Calculated properties

[rev-vdW-DF2] In3Te2Se2 (R-3m): density = 6.34 g/cm³, energy above competing phases = 24 meV/atom, states at Fermi level = 0.19 per eV per atom
[DFT-r2SCAN] tetragonal DyPt₂Si₂ (P4/nmm): density = 11.84 g/cm³, energy above competing phases = -62 meV/atom, states at Fermi level = 0.44 per eV per atom
[DFT-r2SCAN] tetragonal RuBe₄ (I4/m): density = 4.89 g/cm³, energy above competing phases = 131 meV/atom, cohesive energy = 4.51 eV/atom, states at Fermi level = 0.20 per eV per atom
[r2SCAN+rVV10] CuMg2InSe4 (Cm): density = 4.48 g/cm³, energy above competing phases = 45 meV/atom, cohesive energy = 3.61 eV/atom
[DFT-r2SCAN] triclinic Mn₇(PO₄)₆ (P-1): density = 3.72 g/cm³, energy above competing phases = 5 meV/atom, cohesive energy = 5.30 eV/atom
[DFT-r2SCAN] monoclinic Cu₂ZnSiTeS₃ (Cm): density = 4.65 g/cm³, energy above competing phases = 50 meV/atom, cohesive energy = 3.65 eV/atom
[DFT-r2SCAN] tetragonal Y₄In₂N (I4/mmm): density = 5.59 g/cm³, energy above competing phases = 93 meV/atom, cohesive energy = 4.65 eV/atom, states at Fermi level = 0.46 per eV per atom
[DFT-r2SCAN] trigonal NaCaNdF₆ (P3): density = 4.62 g/cm³, energy above competing phases = -4 meV/atom
[DFT-r2SCAN] Rb2PdP2 (Cmcm): density = 3.89 g/cm³, energy above competing phases = -94 meV/atom, cohesive energy = 3.10 eV/atom
[rev-vdW-DF2] LiAuS (Fddd): density = 6.90 g/cm³, energy above competing phases = -2 meV/atom
[r2SCAN+rVV10] SrZn2P2 (P-3m1): density = 4.60 g/cm³, energy above competing phases = -99 meV/atom, cohesive energy = 3.32 eV/atom
[DFT-r2SCAN] monoclinic Li₂SnO₃: density = 5.03 g/cm³, energy above competing phases = -45 meV/atom, cohesive energy = 4.55 eV/atom [lab value: density 4.98 g/cm³ (β, single crystal, X-ray density, X-ray diffraction)]
[DFT-r2SCAN] monoclinic LaCdGa (C2/m): density = 7.11 g/cm³, energy above competing phases = 34 meV/atom, cohesive energy = 3.20 eV/atom, states at Fermi level = 0.50 per eV per atom
[DFT-r2SCAN] orthorhombic Ca₂CdP₂ (Cmc2₁): density = 3.56 g/cm³, energy above competing phases = -49 meV/atom, cohesive energy = 3.49 eV/atom
[r2SCAN+rVV10] tetragonal BaSnSb₂ (I4/mcm): density = 6.20 g/cm³, energy above competing phases = 7 meV/atom, cohesive energy = 3.49 eV/atom, states at Fermi level = 0.15 per eV per atom
[r2SCAN+D4] tsumoite (BiTe): density = 7.92 g/cm³, energy above competing phases = 4 meV/atom, states at Fermi level = 0.02 per eV per atom [lab value: density 8.23 g/cm³ (tsumoite)]
[DFT-r2SCAN] orthorhombic Mn₅Co₆As (Cmmm): density = 8.41 g/cm³, energy above competing phases = 41 meV/atom, cohesive energy = 4.12 eV/atom, states at Fermi level = 0.55 per eV per atom
[DFT-r2SCAN] orthorhombic TiSe (Pnma): density = 5.98 g/cm³, energy above competing phases = 13 meV/atom, cohesive energy = 4.87 eV/atom, states at Fermi level = 0.24 per eV per atom
[DFT-r2SCAN] Sc4HfN5 (Immm): density = 6.25 g/cm³, energy above competing phases = 6 meV/atom, cohesive energy = 6.83 eV/atom, states at Fermi level = 0.13 per eV per atom
[DFT-r2SCAN] NaCl-type BaO: density = 5.97 g/cm³, energy above competing phases = -514 meV/atom, cohesive energy = 5.19 eV/atom [lab value: density 5.992 g/cm³, cohesive energy 5.15 eV per atom (from formation heats)]
[r2SCAN+U] tetragonal PbVO₃ (P4mm): density = 7.42 g/cm³, energy above competing phases = 15 meV/atom
[r2SCAN+rVV10] tetragonal Mg₂HgCdS₄ (I-42m): density = 4.27 g/cm³, energy above competing phases = 44 meV/atom, cohesive energy = 3.31 eV/atom
[DFT-r2SCAN] hexagonal AuInS₂ (P6₃/mmc): density = 6.54 g/cm³, energy above competing phases = -12 meV/atom, cohesive energy = 3.45 eV/atom
[DFT-r2SCAN] anticotunnite Mg₂Si: density = 2.18 g/cm³, energy above competing phases = 89 meV/atom, cohesive energy = 2.81 eV/atom, states at Fermi level = 0.12 per eV per atom [lab value: Mg2Si (fluorite, Fm-3m): density 1.94 g/cm³ (293 K)]
[DFT-r2SCAN] monoclinic RhAs₂ (P2₁/c): density = 8.01 g/cm³, energy above competing phases = -64 meV/atom, cohesive energy = 4.29 eV/atom [lab value: density 8.09 g/cm³ (CoSb2 type, pycnometry)]
[r2SCAN+U] orthorhombic SrSCl (Immm): density = 3.10 g/cm³, energy above competing phases = 16 meV/atom
[DFT-r2SCAN] orthorhombic TlMoO₂(PO₄) (Fddd): density = 5.25 g/cm³, energy above competing phases = -15 meV/atom, cohesive energy = 5.20 eV/atom
[DFT-r2SCAN] tetragonal NbNi₄P₂ (P4₂/mnm): density = 7.99 g/cm³, energy above competing phases = -19 meV/atom, cohesive energy = 5.21 eV/atom, states at Fermi level = 0.64 per eV per atom
[r2SCAN+U] FeV2O6 (C2/m): density = 4.13 g/cm³, energy above competing phases = 13 meV/atom
[r2SCAN+rVV10] C14 Mo₂Co₃Si: density = 9.35 g/cm³, energy above competing phases = 27 meV/atom, cohesive energy = 5.50 eV/atom, states at Fermi level = 1.02 per eV per atom
[DFT-r2SCAN] Fe4Zn9 (I-43m): density = 7.67 g/cm³, energy above competing phases = -9 meV/atom, cohesive energy = 2.47 eV/atom, states at Fermi level = 0.30 per eV per atom
[DFT-PBEsol] cubic Ti₄WIr₃ (Im-3m): density = 13.43 g/cm³, energy above competing phases = 7 meV/atom, states at Fermi level = 0.75 per eV per atom